DFT results

PBEsol on HSE06 geometries run on monoclinic HfO2 (No. 14), S–Zr defect pair (S_O–Zr_Hf), charge +1, spin 1/2, on the O site with 3 Hf at a mean 2.08 Å, about C1 symmetry, nucleus: Hf with 6 O at 2.06 to 2.18 Å and 1 S at 2.44 Å, 2.44 Å from the atom with the most spin (remark: this charge is never the stable one) finished: N↑ − N↓ in the atom's Voronoi cell = 0.001 electrons
r2SCAN on HSE06 geometries run on 4H-SiC (P63mc), F on C's site next to vanadium (V, which isn't a vacancy) on Si's site, 4H polytype, charge +2, spin 1, on the hexagonal site of C and the quasi-cubic site of Si, about C1 symmetry, nucleus: C with 3 Si at 1.85 to 1.86 Å and 1 V at 2.00 Å, 2.0 Å from the atom with the most spin finished: N↑ − N↓ in the atom's Voronoi cell = -0.010 electrons
r2SCAN on HSE06 geometries run on cubic Y2O3, N–Si defect pair (N_O–Si_Y), charge +3, spin 1/2, on the Y site with 6 O at a mean 2.28 Å, about C1 symmetry, nucleus: Y with 6 O at 2.18 to 2.47 Å, 3.37 Å from the atom with the most spin finished: N↑ − N↓ in the atom's Voronoi cell = 0.007 electrons
DD-PBE0 on HSE06 geometries run on zinc-blende GaP (No. 216), Sn dopant on a P site, charge 0, spin 1/2, about C1 symmetry, nucleus: Ga with 3 P at 2.35 to 2.36 Å and 1 Sn at 2.52 Å, 2.52 Å from the atom with the most spin finished: N↑ − N↓ in the atom's Voronoi cell = 0.004 electrons
DD-PBE0 on HSE06 geometries run on zircon-type ZrSiO4, F–N defect pair (F_O–N_O), charge -1, spin 1/2, about Cs symmetry, nucleus: Si with 4 O at 1.61 to 1.63 Å, 3.67 Å from the atom with the most spin, mean of 2 alike (remark: this charge is never the stable one) finished: N↑ − N↓ in the atom's Voronoi cell = 0.005 electrons
HSE06 hybrid DFT run on HfZrO4 (No. 7), La–vacancy defect pair (La_Hf–V_O), polar orthorhombic phase, Hf and Zr in alternate (001) planes, charge -2, spin 1/2, on the O site with 2 Hf and 1 Zr at a mean 2.11 Å, about C1 symmetry, nucleus: Zr with 7 O at 2.00 to 2.29 Å, with the most spin finished: N↑ − N↓ in the atom's Voronoi cell = 0.244 electrons, net s-electron spin within the atom's projector augmented-wave sphere = 0.018 electrons, spin-up minus spin-down p occupation in the atom's PAW sphere = 0.002 electrons, N_d↑ − N_d↓ in the atom's PAW sphere = 0.156 electrons, f-orbital spin population in the atom's PAW sphere = 0.001 electrons
PBEsol on HSE06 geometries run on zinc-blende GaAs (F-43m), Mg on Ga's site next to a vacancy of As, charge +1, spin 1/2, about C3v symmetry, nucleus: As with 4 Ga at 2.44 to 2.47 Å, 6.01 Å from the atom with the most spin, mean of 3 alike (remark: this charge is never the stable one; not fully relaxed) finished: N↑ − N↓ in the atom's Voronoi cell = 0.009 electrons
r2SCAN on HSE06 geometries run on zircon-type HfSiO4, vanadium dopant on a Hf site, charge 0, spin 1/2, about D2d symmetry, nucleus: O with 1 Si at 1.63 Å, 1 V at 2.05 Å and 1 Hf at 2.27 Å, 2.05 Å from the atom with the most spin, mean of 4 alike finished: N↑ − N↓ in the atom's Voronoi cell = 0.013 electrons
DD-PBE0 on HSE06 geometries run on hexagonal La2O3 (P-3m1), Ge on La's site next to Si on La's site, charge +1, spin 1/2, about C1 symmetry, nucleus: La with 7 O at 2.31 to 3.01 Å, 4.88 Å from the atom with the most spin (remark: this charge is never the stable one) finished: N↑ − N↓ in the atom's Voronoi cell = 0.004 electrons
DD-PBE0 on HSE06 geometries run on zinc-blende SiGe, Pd dopant on a Si site, an ordered alloy, charge +1, spin 1/2, about C3v symmetry, nucleus: Ge with 4 Si at 2.40 Å, 3.86 Å from the atom with the most spin, mean of 3 alike (remark: sensitive to the k-mesh) finished: N↑ − N↓ in the atom's Voronoi cell = 0.029 electrons
HSE06 hybrid DFT run on Si-I, C–In defect pair (C_Si–In_Si), charge 0, spin 1/2, about Cs symmetry, nucleus: In with 1 C at 2.31 Å and 3 Si at 2.56 to 2.61 Å, part of the defect, 2.61 Å from the atom with the most spin (remark: the cell is far too small for this state) finished: N↑ − N↓ in the atom's Voronoi cell = 0.064 electrons, net s-electron spin within the atom's projector augmented-wave sphere = -0.001 electrons, spin-up minus spin-down p occupation in the atom's PAW sphere = 0.077 electrons, N_d↑ − N_d↓ in the atom's PAW sphere = 0.012 electrons
r2SCAN on HSE06 geometries run on rutile TiO2, Co dopant on a Ti site, charge 0, spin 1/2, about C1 symmetry, nucleus: Ti with 6 O at 1.88 to 2.01 Å, 3.5 Å from the atom with the most spin (remark: a lower, rearranged state exists) finished: N↑ − N↓ in the atom's Voronoi cell = -0.003 electrons
r2SCAN on HSE06 geometries run on diamond-cubic Ge (No. 227), Au at a substitutional site, at the measured lattice, charge 0, spin 1/2, about Cs symmetry, nucleus: Ge with 4 Ge at 2.45 to 2.49 Å, 4.55 Å from the atom with the most spin, mean of 2 alike (remark: sensitive to the k-mesh) finished: N↑ − N↓ in the atom's Voronoi cell = 0.015 electrons
DD-PBE0 on HSE06 geometries run on alpha-quartz SiO2 (No. 154), Mg–Cu defect pair (Mg_Si–Cu_i), charge +2, spin 3/2, about C1 symmetry, nucleus: Si with 4 O at 1.59 to 1.68 Å, 1.68 Å from the atom with the most spin finished: N↑ − N↓ in the atom's Voronoi cell = -0.011 electrons
DD-PBE0 on HSE06 geometries run on α-Al2O3 (No. 167), Hf–vacancy defect pair (Hf_Al–V_Al), charge -3, spin 1/2, about C1 symmetry, nucleus: Hf with 6 O at 1.91 to 2.26 Å, part of the defect and with the most spin finished: N↑ − N↓ in the atom's Voronoi cell = 0.676 electrons
PBEsol on HSE06 geometries run on monoclinic ZrO2 (P21/c), Si on Zr's site next to interstitial O, charge -1, spin 1/2, about C1 symmetry, nucleus: Si with 4 O at 1.63 to 1.65 Å, part of the defect, 1.63 Å from the atom with the most spin (remark: this charge is never the stable one) finished: N↑ − N↓ in the atom's Voronoi cell = 0.015 electrons
r2SCAN on HSE06 geometries run on bixbyite In2O3, N–Sn defect pair (N_O–Sn_In), charge +1, spin 1/2, on the In site with 6 O at a mean 2.18 Å, about C1 symmetry, nucleus: In with 5 O at 2.13 to 2.33 Å and 1 N at 2.22 Å, 2.22 Å from the atom with the most spin finished: N↑ − N↓ in the atom's Voronoi cell = -0.006 electrons
r2SCAN on HSE06 geometries run on hexagonal GaN, Fe–Sn defect pair (Fe_Ga–Sn_Ga), charge 0, spin 2, about Cs symmetry, nucleus: Sn with 4 N at 2.00 to 2.07 Å, part of the defect, 3.25 Å from the atom with the most spin finished: N↑ − N↓ in the atom's Voronoi cell = -0.001 electrons
HSE06 hybrid DFT run on beta-Si3N4 (No. 176), Tc dopant on a Si site, charge +1, spin 1, about Cs symmetry, nucleus: Si with 4 N at 1.72 to 1.73 Å, 3.0 Å from the atom with the most spin, mean of 2 alike finished: N↑ − N↓ in the atom's Voronoi cell = 0.011 electrons, net s-electron spin within the atom's projector augmented-wave sphere = 0.002 electrons, spin-up minus spin-down p occupation in the atom's PAW sphere = 0.005 electrons, N_d↑ − N_d↓ in the atom's PAW sphere = 0.003 electrons
HSE06 hybrid DFT run on rutile SnO2, N–Zn defect pair (N_O–Zn_Sn), charge +2, spin 1/2, about C1 symmetry, nucleus: Sn with 6 O at 1.99 to 2.26 Å, 3.17 Å from the atom with the most spin finished: N↑ − N↓ in the atom's Voronoi cell = 0.011 electrons, net s-electron spin within the atom's projector augmented-wave sphere = 0.004 electrons, spin-up minus spin-down p occupation in the atom's PAW sphere = 0.007 electrons, N_d↑ − N_d↓ in the atom's PAW sphere = 0.004 electrons